{"compound": "bare alpha-Al2O3 (0001)", "system": "surface Al atom (bonded to 5 O; 1.5 Å below the adsorbate-free surface's top heavy atom) beside reacted SiMe2(NMe2)2 (split into C4H12NSi (on Al and O) and C2H6N (on Al)), coverage 0.73 per nm²", "method": "r²SCAN ΔSCF on r²SCAN+rVV10 geometries", "remark": "its lab check passed, but had no case like this; other products may be lower", "core-level Al 2p3/2 binding-energy shift (relative to the substrate's own line) [eV]": 0.19, "initial-state part of the Al 2p3/2 shift (relative to the substrate's own line) [eV]": 0.08, "final-state (screening) part of the Al 2p3/2 shift (relative to the substrate's own line) [eV]": 0.11}